Simulation summary

DFT-LDA gives a (010)-oriented surface of calcium lead telluride (CaPb₂Te₃) (space group Immm) (6.4 Å thick) a calculated electronic band gap of 1.29 eV. HSE06 hybrid DFT gives pyrite-type GeN2 (space group Pa-3) a calculated electronic band gap of 3.90 eV. HISS predicts that IrCoPtAl intermetallic (space group P4mm) has a calculated electronic band gap of 0.00 eV. HSE06 hybrid DFT predicts that Ca₂Pd₂Ag intermetallic (space group Immm) has a calculated electronic band gap of 0.00 eV. HSEsol gives the Sr₃SeTe₂(010) surface (space group Immm) (13.0 Å thick) a calculated electronic band gap of 2.56 eV. DFT-LDA predicts that aluminum niobium oxide (AlNbO₄) (space group C2/c) has a calculated electronic band gap of 2.66 eV. HISS+SOC predicts that a slab model of the (001) surface of scandium niobium germanide (ScNbGe) (thickness ≈ 7 Å, indices referred to the ordered cell, Sb substituted for the outermost Sc) has a calculated electronic band gap of 0.00 eV. mBEEF gives zirconium tantalum silicide (ZrTaSi) (space group P-62m) a calculated electronic band gap of 0.00 eV. r2SCAN+rVV10 predicts that o-LuFeO₃ has a calculated electronic band gap of 0.20 eV. When LuFeO3 (Pnma) is measured, the optical gap is 2.06 eV (orthorhombic perovskite, powder, UV-visible absorbance). HSE06 hybrid DFT gives a (11-20)-oriented surface of rubidium chromium selenide (RbCrSe₂) (space group R-3m) (7.6 Å thick) a calculated electronic band gap of 1.12 eV. HSE06 hybrid DFT gives InNO2 (space group P3121) a calculated electronic band gap of 1.85 eV. HSE06 hybrid DFT gives a (010) film of ScTiGe4 (about 9 Å thick (on the ordered crystal's own axes)) a calculated electronic band gap of 0.00 eV. r2SCAN meta-GGA predicts that indium bismuth phosphide (In₈Bi₇P) (space group Imm2) has a calculated electronic band gap of 0.00 eV. GGA-PBEsol gives a (100)-oriented surface of strontium ruthenium iridium silicide (SrRuIrSi₂) (space group I-4m2) (12.5 Å thick) a calculated electronic band gap of 0.00 eV. DFT-LDA gives the barite-type TlO₄Cl(001) surface (7.5 Å thick) a calculated electronic band gap of 4.49 eV. MS-B86bl predicts that a (010)-oriented surface of TiW₃ intermetallic (space group Immm) (8.9 Å thick) has a calculated electronic band gap of 0.00 eV. HSE06 hybrid DFT gives ZnPbAsSb (space group I2₁2₁2₁) a calculated electronic band gap of 0.00 eV. DFT-LDA gives the SrCu₂SiS₄(100) surface (space group I-42m) (9.2 Å thick) a calculated electronic band gap of 1.59 eV. In experiments on bulk SrCu2SiS4 (trigonal), the band gap is 3.04 eV. HSE06 hybrid DFT gives a (11-20)-oriented surface of Co₃Al₄ intermetallic (space group R3m) (5.4 Å thick) a calculated electronic band gap of 0.00 eV. B1WC gives LiCd2GaSe2S2 (space group Fmm2) a calculated electronic band gap of 2.53 eV. GGA-PBEsol predicts that the (110) surface of SnAu (space group Pm-3m) (14.8 Å film) has a calculated electronic band gap of 0.00 eV. When bulk SnAu (B8_1, P63/mmc) is measured, the band gap is 0 eV (a metal, no gap). GGA-PBEsol predicts that strontium copper manganese telluride (SrCuMnTe₃) (space group P2₁/m) has a calculated electronic band gap of 0.00 eV. HISS predicts that a slab model of the (110) surface of lanthanum titanium oxide (La₂Ti₂O₇) (thickness: approx. 12 Å, indexing: ordered cell) has a calculated electronic band gap of 6.18 eV. HISS+SOC gives the Ag₂HgSiSe₃Te(010) surface (space group Cm) (12.5 Å thick) a calculated electronic band gap of 1.90 eV.